{"compound": "monoclinic silver carbonate", "space_group": "C2/m", "method": "GGA-PBE", "mean distance between the Ag site and its first-shell neighbors [angstrom]": 2.622}